gaseous PH2F, name: fluorophosphine by ωB97X-D3(BJ) -> Hirshfeld charge q(P) 0.18 e, Hirshfeld atomic charge of each H -0.01 e, Hirshfeld charge q(F) -0.16 e
IGZO (InGaZnO4) in #10, V(In)–Sn(In) pair, Ga and Zn ordered in rows, charge -1, spin 1/2, on the In site with 6 O at a mean 2.19 Å and the In site with 6 O at a mean 2.19 Å, about C1 symmetry, nucleus: In with 6 O at 2.14 to 2.22 Å, 5.07 Å from the atom with the most spin by PBEsol on HSE06 geometries -> Voronoi atomic spin population ρ 0.000 electrons
zinc-blende ZnS(110), with one H2S for each top Zn, a third of them split into SH and H, surface S atom (bonded to 2 H and Zn; donating 2 H bonds to S; 0.1 Å below the surface's top heavy atom; one of 4 alike) by r2SCAN ΔSCF on r2SCAN+rVV10 geometries (remark: its lab check passed, but had no case like this; the surface is metastable, as it has a lower form) -> E_B(S 2p3/2) (E_vac = 0, calibrated to one experimental line) 168.48 eV, S 2p3/2 CLS relative to the substrate component 2.11 eV, S 2p3/2 XPS shift due to initial-state effects, measured from the substrate's own peak 1.22 eV, relaxation contribution to the S 2p3/2 chemical shift with respect to the substrate peak 0.89 eV
wurtzite AlN with 33.3% Sc on the cation sublattice, the Sc atoms occupying only every other basal plane, variable-cell relaxation to zero stress, Al32Sc16N48 supercell by r2SCAN -> piezoelectrically stiffened longitudinal sound velocity along the c axis 9.09 km/s
the gas-phase ion-pair formation e⁻ + Ti(CH2SiMe3)Cl3 → Ti(CH2SiMe3)Cl2⁺ (rearranged) + Cl⁻ + e⁻ by B2GP-PLYP-D3(BJ)//ωB97X-D3(BJ) (remark: not checked against measurements) -> thermochemical reaction threshold ΔE(0 K) 7.40 eV
bulk solid phase of NiCl2 in R-3m, etch reaction NiCl2(s) + Hhfac(g) → NiCl(hfac)(g) + HCl(g) by r2SCAN+rVV10 -> overall reaction energy, normalised to the number of atoms removed 2.32 eV
amorphous HfO2 with 6.7 OH groups/nm², Cl atom (bonded to Al; accepting an H bond from O) of intact adsorbed AlMe2Cl, surface coverage 0.84 nm⁻² by r2SCAN on r2SCAN+rVV10 geometries (remark: one small patch, and a learned potential made the glass) -> Q_Bader of Cl (ground state) -0.83 e, Bader atomic charge q(Cl) in the core-hole final state, hole charge counted -0.01 e, ΔN_Bader of the adsorbate (core-hole state minus ground state, overestimates charge transfer) 0.11
the aqueous cleavage of the Si-Cl bond of SiH(SiH3)2-Cl (a cluster model of silicon after a halogen's etch) by HF, 3 further explicit waters, etchant at 1 mol/L, associative path by r2SCAN-D4/SMD//B3LYP-D4 (remark: this method missed its lab check; the change with temperature is unreliable) -> decadic logarithm of the Eyring–Polanyi rate per bond in s⁻¹ at 80 °C with etchant at 1 mol dm⁻³ 6.7
V_O near the SiO2/4H-SiC interface, polar (0001) and (000-1) faces, in a-SiO2 3.1 Å from interface 1, the Si-face 4H-SiC(0001)/a-SiO2 interface, site bound to 2 Si by r2SCAN (remark: one site in one model; the same calculation in HSE06 missed its lab check) -> +2/0 trap level above the valence band edge of 4H-SiC 0.16 eV
ruthenium monosilicide (RuSi) in #221, one B atom captured by the Si monovacancy, B coordination: 4 Ru + 1 Si, vacancy E_f included, B ref.: B2H6 with H2 evolved, Si ref.: pure element by RPBE on rescaled r2SCAN geometries (remark: not checked against measurements) -> E_sol (no ZPE) 1.75 eV, ZPE-corrected solution energy (ZPE from r2SCAN) 1.41 eV
gas-phase reaction SeH(SMe) → Se + MeSH by ωB97M(2)//PBE0-D3(BJ) (remark: not checked against measurements) -> reaction enthalpy change, ΔH_rxn (298 K) 185.3 kJ mol⁻¹
α-cristobalite SiO2(101) with 4.9 F per nm², etch step (*O)SiF3 + HCl(g) → *OH + SiClF3(g) (HCl breaking the last Si-O back bond; once the site has reacted with 2 HF), 1.63 nm² cell by rev-vdW-DF2//r2SCAN+rVV10 (remark: r2SCAN+rVV10 missed its lab check on barriers) -> intrinsic activation barrier (referenced to the adsorbed reactants) 1.35 eV, energy of the transition state with respect to the infinitely separated reactants 1.08 eV, reverse barrier height measured from the adsorbed product state 1.02 eV, overall barrier height (greatest energy of any state above any preceding one, desorption steps included) 1.35 eV